Calculated properties

Formula & System & Method & Remark & Result \\
\hline
interstitial O near the interface of amorphous HfO2 on amorphous Al2O3 & 0.9 Å into the amorphous HfO2 from interface 1, bonded to 1 Hf + 1 O at charge +2, bonded to 2 Al + 1 Hf at charge -2 & DFT (r2SCAN) & one site in one model; the glass itself may hold the carrier; includes a wider rearrangement of the stack; not converged with the cell's size; the same calculation in HSE06 missed its lab check & (+2/+1) charge transition level above the a-HfO2 VBM 0.28 eV; (+1/0) charge transition level above the a-HfO2 VBM 0.81 eV \\
F-decorated O vacancy near the interface of amorphous HfO2 on amorphous SiO2 & within non-crystalline HfO2, 2.7 Å from interface no. 1 & TASK & one site in one model; a metastable level in HSE06; the glass itself may hold the carrier; includes a wider rearrangement of the stack; the same calculation in HSE06 missed its lab check & (0/-1) charge transition level above the a-HfO2 VBM 4.90 eV \\